According to r2SCAN+rVV10, the (110) surface of Ag2InAlTe4 (space group I-4) (remark: perhaps lowered by a distortion) has a surface energy per unit area of 0.6 J m⁻².

According to r2SCAN, zinc hexafluorostannate (space group Fm-3m) has a net magnetization of 0.0 μ_B/atom.

According to r2SCAN, AlFe14Ti (space group Cmmm) has an average volume per atom of 12 Å3/atom.

According to r2SCAN+rVV10, CuSbAs2 (211) (space group I-42d) has a surface energy per unit area of 0.7 J m⁻².

According to r2SCAN+rVV10, InMgCuTe3 (space group I-42d) has a net magnetization of 0.0 μ_B/atom.

According to r2SCAN, Fe3Co3Ga2 (space group Pmmm) has a bulk elastic modulus of 174 GPa.

According to HSE06, Ir2SrO6 (space group P-31m) has a computed smallest direct gap of 1.37 eV.

At the r2SCAN+U level, Ni2Pr3BaO8 (space group Amm2) shows an average volume per atom of 13 Å3/atom.

According to PBEsol+DMFT at 600 K, GaRuO4 (space group P2/c) (double counting: following, bands: pbesol, kelvin: 600) has a spectral weight on magnetic ions normalised to the total at the poorer edge of the DMFT energy gap, assigned 0 if there is no gap or a broad band sets it of 50 %.

According to r2SCAN, C15b Ni4MgGd has a bulk elastic modulus of 131 GPa.

According to r2SCAN+rVV10, SeS7 (space group C2/c) has a net magnetization of 0.0 μ_B/atom.

At the r2SCAN level, GaY2S (space group Cmcm) shows a shear modulus of elasticity of 54 GPa and a Young's modulus of 134 GPa.

At the r2SCAN level, InMgSc (space group P63/mmc) shows a bulk elastic modulus of 62 GPa.

At the r2SCAN level, AlNaCs2F6 (space group Fm-3m) shows a D_calc of 4.49 g/cm³ and an energy of cohesion of 4.56 eV atom⁻¹.

At the r2SCAN level, Mn4LaSi2 (space group P42/mnm) (without spin polarization) shows an enthalpy of formation of 0.1 eV atom⁻¹.

At the an optimally tuned hybrid (PBE-based) level, AlMgLa3BaO8 (space group Amm2) shows a tuned short-range Hartree–Fock exchange fraction of 23.1 % and a mean-square spread of the Wannier orbital chosen for optimal tuning of 1.60 Å².

According to r2SCAN, Ca2BaP2 (space group P-3m1) has a bulk elastic modulus of 42 GPa.

According to r2SCAN, epsilon-tetramanganese nitride (remark: not an altermagnet) has a maximum spin polarization of the current over all directions of 0.00 %, a maximum altermagnetic spin splitting of 0.00 eV and an average altermagnetic spin splitting of 0.000 eV.

According to r2SCAN, Mg2Ge2SbP3 (space group C2) has an enthalpy of formation of -0.3 eV atom⁻¹.

At the r2SCAN level, Sn3SrS4 (space group Pm) shows an average volume per atom of 26 Å3/atom.

At the r2SCAN level, Al2MoTi3 (space group P-3m1) shows a D_calc of 5.10 g/cm³, an energy above the convex hull of competing phases of -30 meV atom⁻¹, an energy of cohesion of 4.90 eV atom⁻¹ and a DOS at the Fermi level of 0.34 per eV per atom.

At the HSE06 level, Sr5BaO6 (space group C2/m) shows a computed bandgap of 4.4 eV.

According to r2SCAN+rVV10, CrCl2F (space group Immm) has a largest site-resolved magnetic moment of 2.37 μB, a magnetisation μ0M of 0.00 T and a FM stabilisation energy against the most favourable competing order of -27 meV per magnetic atom.

At the HSE06 level, Zn2Sb2O7 (space group C2/c) shows an average volume per atom of 14 Å3/atom.

At the r2SCAN level, SrLiGe2 (space group Pnma) shows a net magnetization of 0.0 μ_B/atom.

According to the RPA on formation and cohesion (on r2SCAN's orbitals), MgFeIr (space group Imma) has a RPA atomization energy per atom of 4.46 eV atom⁻¹ and a formation energy E_f at the RPA level of -0.187 eV atom⁻¹.

According to r2SCAN, the (10-11) surface of YPt2B (space group P6222) has a vacuum work function of 3.1 eV.

According to r2SCAN, Al3Pd4Ge (11-23) (space group R3) has a surface energy per unit area of 1.4 J m⁻².

At the r2SCAN+rVV10 level, Al2VTe4 (space group P-3m1) shows a D_calc of 4.88 g/cm³, an energy above the convex hull of competing phases of 1 meV atom⁻¹ and an energy of cohesion of 3.76 eV atom⁻¹.

According to G0W0 for the filled bands (from r2SCAN, with r2SCAN's spin-orbit coupling), potassium tetrafluoroargentate (space group I4/mcm) has a computed Eg^QP (G₀W₀) of 5.92 eV, a computed excess of Eg over the width of the uppermost valence manifold at the G0W0 level of 3.62 eV, a width of the uppermost valence-band manifold from G0W0 of 2.30 eV, a computed G0W0 band gap minus the depth of the outermost core band below the VBM of -4.79 eV, an E_VBM − E_core for the outermost core band (G0W0) of 10.71 eV and an energy gap above the outermost core band of 6.39 eV.

At the r2SCAN level, FeTaAs (013) (space group Pnma) shows a surface energy per unit area of 1.5 J m⁻².

At the HSE06 level, Sn2HgCaAs4 (space group I-4) shows a computed bandgap of 0.4 eV.